Computed values

Within r2SCAN+D4, HfIr3Te2 [No. 164] is found to have a density of 13.99 g/cm³, an energy above competing phases of 589 meV/atom and a states at Fermi level of 0.53 per eV per atom.

Within r2SCAN+rVV10, Po2Te3 [No. 166] is found to have a density of 7.91 g/cm³, an energy above competing phases of 30 meV/atom, a cohesive energy of 2.46 eV/atom and a states at Fermi level of 0.54 per eV per atom.

Within r2SCAN, LiCa2Si [No. 225] is found to have a density of 1.98 g/cm³, an energy above competing phases of 83 meV/atom and a states at Fermi level of 0.44 per eV per atom.

ZrTiN2 [No. 141] was studied in r2SCAN, where its density equals 6.38 g/cm³, its energy above competing phases equals 76 meV/atom, its cohesive energy equals 6.86 eV/atom and its states at Fermi level equals 0.41 per eV per atom.

Within r2SCAN, Rb2Si4O9 [P21/m] is found to have a density of 2.65 g/cm³ and a cohesive energy of 5.87 eV/atom. Experiment gives Rb2Si4O9 (amorphous) a density of 2.862 g/cm³.

Ca2AgNi2(AsO4)3 [No. 14] was studied in r2SCAN+U, where its density equals 4.84 g/cm³ and its energy above competing phases equals -8 meV/atom.

ThAl3C3 [No. 194] was studied in r2SCAN, where its density equals 6.30 g/cm³, its energy above competing phases equals 27 meV/atom, its cohesive energy equals 5.98 eV/atom and its states at Fermi level equals 0.21 per eV per atom.

ZrTiNb3In [No. 99] was studied in r2SCAN+rVV10, where its density equals 7.73 g/cm³, its energy above competing phases equals 32 meV/atom, its cohesive energy equals 5.77 eV/atom and its states at Fermi level equals 1.06 per eV per atom.

Na3Ba2SrTi3Ta3O18 [P3m1] was studied in r2SCAN+rVV10, where its density equals 6.32 g/cm³, its energy above competing phases equals 28 meV/atom and its cohesive energy equals 6.55 eV/atom.

CaHf5TiTaCo7Sb7As [No. 160] was studied in PBEsol, where its density equals 9.82 g/cm³.

Within r2SCAN, SrMgCd2O4 [Pmn21] is found to have a density of 5.20 g/cm³, an energy above competing phases of 96 meV/atom and a cohesive energy of 4.15 eV/atom.

Within r2SCAN+rVV10, r-boron monosulfide [No. 166] is found to have a density of 2.59 g/cm³, an energy above competing phases of -43 meV/atom and a cohesive energy of 5.18 eV/atom.